Computed values

compound & symmetry & method & lattice constant a [Å] & lattice constant c [Å] \\
\hline
ZrSi5N8 & I-4, No. 82 & PBE & 6.717 & 6.658 \\